DFT results

WNbLiO₆ (space group R3, rhombohedral) by r²SCAN => highest Γ-point phonon frequency without LO–TO splitting 977 cm^-1, frequency of the most intense Raman mode in the 120–400 cm⁻¹ range 127 cm^-1, differential Raman cross-section per unit volume of the most intense peak between 120 and 400 cm⁻¹ 1668.6 10⁻⁹ per cm and steradian, total Raman scattering efficiency in the 120–400 cm⁻¹ range (excluding LO modes) 6511.8 10⁻⁹ per cm and steradian, integrated intensity of the strongest Raman peak between 120 and 400 cm⁻¹ relative to the whole spectrum 17 %
GaMg₂SbO₆ (space group R3, rhombohedral) by r²SCAN => mean atomic volume 10 A^3/atom
Th₂LiBN₄ (space group Cm, monoclinic) by the learned potential PET-MAD, at its own relaxed structure and not DFT's => volume after relaxation with a machine-learning potential only 14.13 A^3/atom, formation energy of the structure optimised solely with a machine-learnt potential -1.473 eV atom⁻¹, energy above the convex hull after relaxation with a machine-learned potential alone 87 meV/atom
Rb2ZnTiO4 (space group I-4) by DD-RSH-CAM with spin-orbit coupling => calculated band-gap energy 7.3 eV
PrB₃O₆ (space group C2/c, monoclinic) by r²SCAN (remark: 4f moments left out) => magnetic moment per atom 0.0 μB per atom
MoTaRbO₆ (space group C2, monoclinic) by r²SCAN => mean atomic volume 16 A^3/atom
Rb2WCl6 (space group I4/mmm) by time-dependent LDA => position of the main maximum of −Im(1/ε) in TD-DFT 23.0 eV
Ti₉Zr₅S₂₈ (space group P2/m, monoclinic) by r2SCAN+rVV10 => frequency of the lowest-lying optical mode 15 cm^-1, top of the phonon spectrum at Γ with the LO–TO correction applied 386 cm^-1
Zr₅CSb₃ (space group P6₃/mcm, hexagonal) by PBEsol, quasi-harmonic to first order => average linear thermal expansion coefficient from 300 to 1000 K calculated with PBEsol 9.7 ppm/K, α_L (directional mean, 300 K, PBEsol) 9.2 ppm/K, PBEsol Grüneisen parameter γ at 300 K 1.73, PBEsol thermal pressure coefficient at 300 K 3.45 MPa/K
ZnBePt (space group P4/nmm, tetragonal), element: Be by a learned potential, harmonic, on a structure that the potential relaxed and DFT didn't => lowest Γ-point optical phonon frequency from a machine-learned potential (negative if imaginary) 80 cm^-1, MLIP highest zone-center phonon frequency without the non-analytical correction 544 cm^-1, lowest phonon frequency at cell-doubling wavevectors from a machine-learning potential (negative if imaginary) 42 cm^-1, largest imaginary phonon frequency from a machine-learning potential (given as negative, 0 if none) -25 cm^-1, upper limit of the phonon spectrum predicted by an ML potential 546 cm^-1
KCdPS4 (space group I-4) by HSE => calculated band-gap energy 3.2 eV
Li2ZnGa (space group F-43m) by r2SCAN+rVV10 => width of the transparency window above the lowest plasmon 0.28 eV, spectral width of the hyperbolic region 0.00 eV, C*_ab 48, lightness index L* 74, a* 43, colour coordinate b* 22
NaSn2P2 (space group P-3m1) by r2SCAN+rVV10 => calculated band-gap energy 0.0 eV
Mg₃LaN₃ (space group P6₃/m, hexagonal) by HSE => calculated direct gap E_g^dir 2.11 eV, density 3.85 g/cm³, formation energy with respect to competing phases 134 meV/atom
Nb₄C₂PBr₂ (space group R3m, rhombohedral) by r2SCAN+rVV10 => max. eigenvalue of the ω_p tensor 4.58 eV, plasma frequency anisotropy (ω_p,max − ω_p,min) 3.64 eV
SnO (space group Fm3̄, cubic) by r²SCAN => magnetic moment per atom 0.0 μB per atom